Simulation summary

Task: estimate the r²SCAN result for CuInSeS(011) surface (#24).
Answer: specific surface energy 0.46 J/m^2

Q: What does r²SCAN give for V₃AsO(130) surface (#63)?
A: The specific surface energy is 0.88 J/m^2.

Q: What does r²SCAN give for Y₁₆Zn₇SnS₃₂(310) surface (#215)?
A: The specific surface energy is 0.68 J/m^2.

Q: What does r2SCAN+U give for BaV₃O₈(110) surface (#11)?
A: The specific surface energy is 0.63 J/m^2.